Computed values

Rh2VGe (Pmmn) by r2SCAN -> average Bader charge of Rh -0.64 e, average Bader charge of V 1.21 e, average Bader charge of Ge 0.08 e
tetragonal Al1 Co2 Zn1 (P4/mmm, no. 123) by r2SCAN -> average Bader charge of Co -1.06 e, average Bader charge of Zn 0.13 e, average Bader charge of Al 1.99 e
tetragonal P1 Pt5 Zn1 (P4/mmm, no. 123) by r2SCAN -> V_zz at the Zn nucleus 0.34 ×10²¹ V/m², quadrupole asymmetry parameter for zinc 0.00, Zn quadrupolar coupling magnitude 1.00 MHz, highest pure quadrupole resonance frequency of zinc 0.300 MHz, V_zz at the P nucleus 1.41 ×10²¹ V/m², quadrupole asymmetry parameter for phosphorus 0.00
MgPd5Cu4 (P4/mmm) by r2SCAN -> density of electronic states at ε_F 0.26 per eV per atom
trigonal Cr1 Fe1 Ir1 O6 (P-31c, no. 163) by r2SCAN+U -> O 2p PDOS per atom integrated over occupied states 4.9, O 2p-band center vs. E_F (occupied states) -3.90 eV
MgBeTe2 (I-42d) by r2SCAN+rVV10 -> in-plane (ab) electron effective mass 0.33 mₑ, electron effective mass along the c axis 0.54 mₑ
monoclinic As1 Ca1 O5 Sc1 (C2/c, no. 15) by r2SCAN -> formation energy per atom -2.75 eV atom⁻¹
Rb2YBiSe4 (P2/m) by r2SCAN+rVV10 -> electron effective mass along the b axis 0.20 mₑ, conduction-band effective mass 8° off the bc-plane normal 0.43 mₑ, m_e* at 8° from c 1.5 mₑ
orthorhombic Ba1 Ca1 Cl8 Pb2 (Pmmm, no. 47) by r2SCAN+rVV10 -> electron density-of-states effective mass 0.48 mₑ, CB effective density of states at 300 K 8.5e+18 cm⁻³, spacing of the two lowest CBs 1.33 eV, hole effective mass 1.6 mₑ, m_h* (DOS) 2.0 mₑ, N_v at 300 K 7.3e+19 cm⁻³
triclinic C12H12N2O3 (P-1, no. 2) by r2SCAN + SOC -> hole-band spin splitting 0.00 meV, spin-splitting coefficient α_VB 0.00 eV Å, SOC-induced conduction-band spin splitting 0.00 meV, spin-splitting strength α in the conduction band 0.00 eV Å
double perovskite Sr2CrSbO6 (I4/m, no. 87) by r2SCAN+U -> V_zz at the Sr nucleus -3.71 ×10²¹ V/m², quadrupole asymmetry parameter for strontium 0.00, Sr quadrupolar coupling magnitude 27.3 MHz, highest pure quadrupole resonance frequency of strontium 4.56 MHz, V_zz at the Cr nucleus 0.56 ×10²¹ V/m², quadrupole asymmetry parameter for chromium 0.00
SrMgBi2 (P4/nmm) by r2SCAN+rVV10 -> Sr 4d partial density of states at the Fermi level per eV per Sr atom 0.35, Bi 6s partial density of states at the Fermi level per eV per Bi atom 0.010, Bi 6p partial density of states at the Fermi level per eV per Bi atom 0.27